rutile-type silicon dioxide was studied in BKS (force field), where its relative energy E_rel (reference: C2/c structure) equals -98.00 meV atom⁻¹.
Within PBE+U, Mn₂O₄Y in I4₁/a (remark: not the ground state; doubtful: it includes the strain energy of another functional's geometry) is found to have a relative energy E_rel (reference: C2/c structure) of 82.93 meV atom⁻¹.
ilmenite-type LN in R3̄ was studied in PBE (remark: doubtful: it includes the strain energy of another functional's geometry), where its relative energy E_rel (reference: C2/c structure) equals -16.12 meV atom⁻¹.
Nb₂O₅ (niobium(V) oxide) in P2₁/m was studied in MACE-MPA-0 (machine-learned potential) (remark: doubtful: it includes the strain energy of another functional's geometry), where its relative energy E_rel (reference: C2/c structure) equals 47.41 meV atom⁻¹.
Within PET-OMat-S+D3(BJ) (machine-learned potential), VPO₅ (vanadium oxyphosphate) in P4/n is found to have a relative energy E_rel (reference: C2/c structure) of -45.66 meV atom⁻¹.
Within MACE-MPA-0 (machine-learned potential), SbO₂ (diantimony tetroxide) in I4₁/amd is found to have a relative energy E_rel (reference: C2/c structure) of 208.9 meV atom⁻¹.
Within rSCAN, GeO₂ (germania) in I4₁/amd (remark: doubtful: it includes the strain energy of another functional's geometry) is found to have a relative energy E_rel (reference: C2/c structure) of -59.74 meV atom⁻¹.
CaIrO3-type magnesium metagermanate was studied in PBE+D3(BJ) (remark: doubtful: it includes the strain energy of another functional's geometry), where its relative energy E_rel (reference: C2/c structure) equals 83.44 meV atom⁻¹.
Within SCAN, Ta₂O₅ (tantala) in I4/mmm (remark: doubtful: it includes the strain energy of another functional's geometry) is found to have a relative energy E_rel (reference: C2/c structure) of 177.9 meV atom⁻¹.
NaSi in Fm-3m was studied in PET-MAD-S 1.6 (machine-learned potential), where its relative energy E_rel (reference: C2/c structure) equals 1032 meV atom⁻¹.
fluorite-type SnO2 in Fm-3m was studied in LDA, where its relative energy E_rel (reference: C2/c structure) equals -222.7 meV atom⁻¹.
Within SevenNet-l3i5 (machine-learned potential), CdCoO₃ in R3̄ is found to have a relative energy E_rel (reference: C2/c structure) of -20.85 meV atom⁻¹.